First-principles data

fluorite CdF₂; DFT (r2SCAN); bulk modulus 113 GPa; vs expt.: bulk modulus = 105.4 GPa (fluorite, 295 K, adiabatic, ultrasonic pulse)